First-principles data

reaction Ni(CH2CHCH2)2* → Ni(CH2CHCH2)* + CH2CHCH2* on the Al/Ni termination of NiAl(110) precovered by CH3CH(CH2)CH3 at 2.1 per nm², A = 0.94 nm² | rev-vdW-DF2 | Ni-C distance in the transition state (breaking bond) 2.90 Å | magnitude of the transition state's imaginary frequency (rigid slab) 77 cm-1 | net Bader charge on the adsorbate in the transition state -1.13 e | zero-point correction to the forward barrier -0.03 eV
surface reaction Ni(CH2CHCH2)2(a) → Ni(CH2CHCH2)(a) + CH2CHCH2(a) on Si-terminated NiSi2(111) with H preadsorbed at 7.8 atoms nm⁻², A = 1.15 nm² | rev-vdW-DF2 | Ni-C distance in the transition state (breaking bond) 3.01 Å | magnitude of the transition state's imaginary frequency (rigid slab) 65 cm-1 | net Bader charge on the adsorbate in the transition state -1.21 e | zero-point correction to the forward barrier -0.01 eV